Calculated properties

formula & system & method & remark & calculated mean position of the majority-spin W d level in the band gap with respect to the valence band top [eV] & calculated minimum energy of the spin-majority W d level in the band gap, measured from the valence band maximum [eV] & calculated upper band edge of the in-gap W d level (majority spin) above the VB edge [eV] & electron filling of the spin-majority W d-derived gap level [%] & localisation on the W atom of the majority-spin in-gap W d band [%] \\
\hline
Zn$_2$SnO$_4$ (P$_{4122}$) with W at 3.1×10²¹ cm⁻³ on 12.5% of Zn sites & uncharged dopants in a regular array, each next to 6 oxygen atoms, r2SCAN lattice as before doping, point symmetry 2 at the dopant, SOC ignored & HSE06 on r2SCAN geometries & not checked against measurements; the valence band edge is ill-defined & 2.84 & 2.37 & 3.04 & 100 & 78 \\
rutile GeO2 (P42/mnm) with W on 6.25% of the Ge sites (2.2×10²¹ cm⁻³) & periodic array of neutral dopants, at the undoped r2SCAN lattice, site symmetry mmm, no spin-orbit coupling & r2SCAN meta-GGA & not checked against measurements; another form is close in energy, and other methods may prefer it; dopant states pin the Fermi level, so the carrier count is an estimate & 1.76 & 1.65 & 1.84 & 100 & 77 \\